First-principles data

Task: estimate the PBEsol on r²SCAN geometries result for slip by 1/3[1-100] on the (0001) plane in indium nitride (InN) (P63mc) (in the glide set, with 2×10²⁰ free electrons per cm³) (remark: not checked against measurements).
Answer: unstable stacking-fault energy, relaxed only along the normal 1394 mJ/m² and GSFE at full slip (normal relaxation only) 67.5 mJ/m²

Task: estimate the LDA result for planar-constrained hexagonal h-Al0.75Sc0.25N with 16.7% of the cations replaced by Y (clamped to the wurtzite phase's (0001) plane at -2% biaxial strain, one quasi-random Al28Sc12Y8N48 cell) (remark: not checked against measurements).
Answer: energy relative to the wurtzite film 298.8 meV per formula unit

Q: What does harmonic transition-state theory on r²SCAN+rVV10//rev-vdW-DF2 give for the reaction Ta(N(CH3)2)* → Ta* + N(CH3)2* on N-terminated ε-TaN(10-11) (remark: the same calculation in rev-vdW-DF2 missed its lab check on barriers)?
A: The log10(k_1/s⁻¹), forward step, T = 200 °C is 0.0, the log10(k_1/s⁻¹), forward step, T = 300 °C is 2.0, the log10(k_1/s⁻¹), forward step, T = 400 °C is 3.5 and the log10 of the reverse reaction rate per site in s⁻¹ at unit coverages and 300 °C is 6.9.

Q: What does optB88-vdW//rev-vdW-DF2 give for the surface step CH2* + O* → CH* + OH* on the (10-15) face of ruthenium (remark: the same calculation in rev-vdW-DF2 missed its lab check)?
A: The activation barrier with respect to the separately adsorbed reactants is 1.33 eV.

Q: What does r²SCAN on r²SCAN+rVV10 geometries give for a Zr atom (in Cl2Zr; bonded to 2 Cl, and to 4 O of the surface) of the adsorbed product of the step O-H* + O-ZrCl3* → (O)2ZrCl2* + HCl (earlier: ZrCl4 binds at O-H and loses Cl as HCl) on hydroxylated alpha-phase Al2O3 (0001) with 15.3 × 10¹⁴ bridging OH groups per cm² (coverage 0.73 per nm²) (remark: the product may have lower forms)?
A: The ground-state Bader charge of Zr is 2.53 e, the q_Bader(Zr) with the core hole (hole charge included) is 2.54 e and the Bader electrons gained by the adsorbate upon core-hole creation (overestimates the charge transfer) is 0.62.

Q: What does r2SCAN give for a free-standing 1.84 nm thick (111) film of CoSi2 (Fm-3m) (18 atomic layers, both faces Si-terminated and cut 0.77 Å above the next Co layer, with 8.2 F atoms/nm² adsorbed in an ordered layer on the top face, 300 K, current along [10-1], by projection on atomic spheres) (remark: partly reconstructed from the ideal cut)?
A: The fraction of the ballistic conductance carried by layer 18 from the top (Si) is 3.4 %.

Q: What does optB88-vdW//rev-vdW-DF2 give for MoO2Cl* → MoOCl* + O* on Mo(321) (remark: this method puts whole depositions too far uphill)?
A: The ΔE of reaction with adsorbates at infinite separation is -0.38 eV.

Q: What does PBEsol give for the densely packed, square-faceted A step on the (111) facet of aluminum (Al) (Fm-3m) (unreconstructed, one layer high, from the vicinal (335) surface with terraces 9.0 Å wide)?
A: The step relaxation energy per period (unrelaxed minus relaxed) is 26 meV, the number of missing neighbors within 3.41 Å per step period, in excess of those of the terraces is 2, the periodicity L along the step direction is 2.84 Å and the step height is 2.32 Å.

Task: estimate the r²SCAN + harmonic transition-state theory result for an O-vacancy center near the dielectric/semiconductor interface of HfO2/SiO2/s-Si0.75Ge0.25(001) (strained to Si) (2.6 Å into the amorphous SiO2 from interface 1, the upper (001) face of Si0.75Ge0.25 against SiO2, total charge 0, reaction: among the atoms of Si-Si + H2, a step that breaks H-H and forms Hf-O, Si-H and Si-H) (remark: one path at one site in one model; a more direct path may be much lower; the reactants have a lower arrangement; only H's modes are counted; no tunnelling; not checked against measurements).
Answer: k_f,H/k_f,D at 125 °C 1.8 and k_f,H/k_f,D at 400 °C 1.8

Task: estimate the ωB97M-V/SMD//B3LYP-D4 result for Si–Si bond cleavage in the SiGe cluster model Si(GeH3)2(OH)-SiH3 by HF2⁻ in aqueous solution (3 further explicit waters, etchant at 1 mol/L, associative path) (remark: this method missed its lab check; the vibrations don't confirm a saddle).
Answer: ΔE(TS3, H transfer) relative to isolated reactants 11.5 kJ mol⁻¹

Q: What does HISS give for the F_O defect in a-In-Ga-Zn-O with a cation ratio of In:Ga:Zn = 1:1:4 (at an O site originally bonded to Ga at 1.84 Å, Ga at 1.88 Å, Zn at 2.02 Å, Zn at 2.25 Å, Fermi level at the conduction band minimum, against ½F2 and ½O2) (remark: a learned potential made the glass; not checked against measurements; one site in one model; includes a lasting rearrangement of the glass)?
A: The ΔE_f (charge +1) is -0.55 eV and the ΔE_f (charge -1) is 0.72 eV.

Task: estimate the LAK ΔSCF on r²SCAN geometries result for the O atom (of those within 4 Å) whose 1s level changes most at an O vacancy holding one H (charge +1) in InGaZnO4 in the amorphous state (remark: not checked against measurements; a learned potential made the glass; some sites aren't minima in HSE06; some sites include a lasting rearrangement of the glass).
Answer: 1-sigma scatter of the oxygen 1s core-electron binding energy shift (ΔCEBE) across 48 sites 0.39 eV

Q: What does detailed balance with unit sticking on optB88-vdW//rev-vdW-DF2 give for the cyclic adsorbate CH2CH2CH2CHCH on the Si termination of HfSi(210) (lattice constants a > c > b) (remark: the same calculation in rev-vdW-DF2 missed its lab check on binding energies)?
A: The log10 k_des (s⁻¹) at 200 °C is 6.7, the log10 k_des (s⁻¹) at 300 °C is 8.4 and the log10 k_des (s⁻¹) at 400 °C is 9.6.

Q: What does transition-state theory on rev-vdW-DF2//r²SCAN+rVV10 give for WCl5 adsorbed on a full inhibitor layer of aniline (bound by aniline → C6H6N* + ½ H2; 2.0 per nm²) on clean W(110) surface (1.48 nm² cell) (remark: not checked against measurements; the inhibitors move aside, over an unknown barrier; with estimated vibrations)?
A: The Arrhenius parameter E_a of molecular desorption at 400 °C is 3.99 eV, the lg(k_des/s⁻¹), molecular desorption, T = 250 °C is -20.9, the lg(k_des/s⁻¹), molecular desorption, T = 400 °C is -12.3 and the lg(k_des/s⁻¹), molecular desorption, T = 550 °C is -6.9.

Task: estimate the LDA result for Zn0.67Mg0.33O (wurtzite), Ge content 2.08% of cation sites, compensating cation vacancies 2.08% of cation sites (stress-free, one quasi-random Zn30Mg16GeO48 cell) (remark: not checked against measurements).
Answer: ε_11^S (static, ⊥ c) 7.77 and c-axis static dielectric constant, strain-clamped 8.79

Task: estimate the HSE06 result for B2 PdIn (remark: not checked against measurements).
Answer: product of bulk resistivity and electron mean free path, ρ₀λ, for constant mean free path 9.11 ×10⁻¹⁶ Ω m²

Q: What does r2SCAN give for the coincidence interface of Cu(111) with Mo(110) (matched at 10:8 surface cells, rotated by 5.3°, Mo strained by 0.3% and -1.7%) (remark: not checked against measurements; an idealized interface)?
A: The work of separation between the interfacial Cu layer and the rest of the Cu is 3.09 J m⁻².

Q: What does PBE0-D3(BJ)//ωB97X-D3(BJ) give for formation of the OH⁺ fragment ion via e⁻ + Os(OH) → Os + OH⁺ + 2e⁻ in the gas phase (remark: not checked against measurements; includes a large, rough spin-orbit shift)?
A: The 0 K thermochemical threshold energy is 16.67 eV.

Q: What does a collision-limit estimate on ωB97M(2)//PBE0-D3(BJ) give for the gas-phase reaction SiF3(Me-amd) → SiF2(Me-amd) + F (Me-amd: N,N'-dimethylacetamidinato) (remark: not checked against measurements)?
A: The log10 of the upper-bound first-order rate constant (s⁻¹) in the high-pressure limit at 200 °C is -55.8, the log10 of the upper-bound first-order rate constant (s⁻¹) in the high-pressure limit at 300 °C is -43.0 and the log10 of the upper-bound first-order rate constant (s⁻¹) in the high-pressure limit at 400 °C is -33.9.

Task: estimate the HSE06 on r²SCAN geometries result for an In atom (neighbours O at 2.12, 2.16, 2.22, 2.24 and 2.35 Å; nearest metal Zn at 3.05 Å; 1.95 Å from the defect) with the most spin in its sphere at an O vacancy (charge +1; the missing O was bonded to 1 In and 2 Zn; nearest metals In at 2.0 Å, Zn at 2.0 Å, Zn at 2.5 Å, In at 3.4 Å and In at 3.4 Å) in amorphous In-Ga-Zn oxide (In:Ga:Zn = 1:3:2) (remark: a learned potential made the glass; this form is never the stable one in HSE06).
Answer: integrated s spin density within the atom's PAW sphere 0.122 electrons, p spin population ρ_p inside the atom's PAW sphere 0.075 electrons and d-projected spin population within the atomic PAW sphere 0.011 electrons

Task: estimate the B2GP-PLYP-D3(BJ)//ωB97X-D3(BJ) result for the dissociation of P(O)H into PH and O in the gas phase (remark: not checked against measurements).
Answer: bond dissociation energy (BDE) at 0 K 5.73 eV

Task: estimate the ωB97M-V//ωB97X-D3(BJ) result for GeCl2(NH2)⁻(g) → GeCl2⁻(g) + NH2(g) (remark: not checked against measurements).
Answer: 0 K dissociation energy 3.29 eV

Q: What does LC-ωPBE-D3(BJ)/SMD//B3LYP-D4 give for the aqueous oxidation of the Si-Si bond of SiF-Si at a corner of a ten-atom cage cut from silicon and capped with H, as on a (111) face (a cluster model of silicon) by peracetic acid (3 further explicit waters, etchant at 1 mol/L, multistep oxidation) (remark: this method missed its lab check; in ωB97M-V/SMD it lies below a neighboring minimum, so is no barrier from that side)?
A: The ΔG‡(TS1) vs. separated reactants (Si–O formation + H transfer, 25 °C) is 73.4 kJ mol⁻¹.

Task: estimate the r2SCAN result for oxygen vacancy with incorporated sulfur near the interface of amorphous SiO2 on amorphous InGaZnO4, model 2 (0.4 Å into the amorphous SiO2 from interface 1) (remark: one site in one model; shallow levels aren't counted; includes a wider rearrangement of the stack).
Answer: energetically favored charge state with the Fermi level at the top of the valence band of amorphous InGaZnO4 2 e and defect charge state with the Fermi level at the conduction band edge of amorphous InGaZnO4 0.00 e

Q: What does RPBE + defect scattering theory give for Vac_Al in Cu3Al (Pmmn) (with the a axis shorter than b) (remark: not checked against measurements)?
A: The Δρ_0,avg/c in the dilute limit is 6.55 μΩ cm per at.%.

Q: What does rev-vdW-DF2 give for Sb-for-Mo substitution in a freestanding 2H-phase MoSe2 monolayer (remark: such values missed their lab check)?
A: The double acceptor level (-1/-2) above E_v is 1.97 eV, the double acceptor level (-1/-2) below E_c is -0.48 eV and the absolute (-1/-2) transition level (vacuum level = 0) is -3.56 eV.

Q: What does r²SCAN+rVV10 give for a loss peak (mostly the O-H stretch of OH bonded to Hf) in the infrared difference spectrum (after less before, reacting groups only, field normal to the surface, 20 cm-1 line width) of the step O-H* + WF6 → O-WF5* + HF on hydroxylated m-HfO2(-111) with 2.3 terminal and 2.3 bridging OH groups per nm² (1.3 nm² cell) (remark: not checked against measurements; the product may have lower forms)?
A: The IR band strength lost per cell, taken as that of one line with the same peak amplitude is 13 km/mol.

Task: estimate the PBEsol result for the Mo adatom on Al-terminated A15 Mo3Al(111) (ideal cut, lowest-energy termination) (remark: not checked against measurements; its lowest form is Mo on Al's site plus Al adatom; this ideal face wouldn't be stable in equilibrium).
Answer: effective formation energy for the stoichiometric composition of the bulk at 300 °C, relative to that bulk -0.08 eV

Q: What does HSE06 + Boltzmann transport with a constant relaxation time give for IrCuAl2 (Cmme) (r2SCAN structure, axes a < c < b) (remark: the same calculation in r2SCAN missed its lab check on Hall coefficients for a constant mean free path; a component's sign depends on the scattering that is assumed; so anisotropic that a polycrystal's value can lie far from the mean)?
A: The 295 K ordinary Hall coeff. (low field, B along a, − for electrons, + for holes) is 99.5 ×10⁻¹⁰ m³/C, the 295 K ordinary Hall coeff. (low field, B along b, − for electrons, + for holes) is 44.7 ×10⁻¹⁰ m³/C, the R_H (ordinary, B → 0, B ∥ c, T = 295 K, negative if electron-like) is 44.8 ×10⁻¹⁰ m³/C and the 295 K ordinary Hall coeff. (low field, avg. over directions, − for electrons, + for holes) is 63.0 ×10⁻¹⁰ m³/C.

Q: What does B2GP-PLYP-D3(BJ)//ωB97X-D3(BJ) give for the gas-phase dissociation SiF2(NHtBu) → SiF2 + NHtBu (remark: not checked against measurements)?
A: The bond dissociation energy (BDE) at 0 K is 2.39 eV.

Task: estimate the transition-state theory on rev-vdW-DF2//r²SCAN+rVV10 result for the reaction O-H* + HfCp2Cl2 → O-Hf(C5H5)2Cl* + HCl (HfCp2Cl2 = dichlorobis(cyclopentadienyl)hafnium) on amorphous Ta2O5 with 4.7 OH per nm² (1.27 nm² cell, gas at 10 Pa) (remark: this method missed its lab check on sticking probabilities; one patch of a glass that a learned potential made; the slab has a lower form; with estimated vibrations).
Answer: log10(net TOF / s⁻¹) at 150 °C, without competing reactions 3.9, log10(net TOF / s⁻¹) at 250 °C, without competing reactions 3.1, log10(net TOF / s⁻¹) at 350 °C, without competing reactions 2.2 and log10(net TOF / s⁻¹) at 450 °C, without competing reactions 1.5

Q: What does CCSD(T)//ωB97X-D3(BJ) give for the gas-phase dissociative electron attachment e⁻ + RhMeF → RhF + CH3⁻ (remark: not checked against measurements)?
A: The 0 K thermochemical threshold energy is 2.20 eV.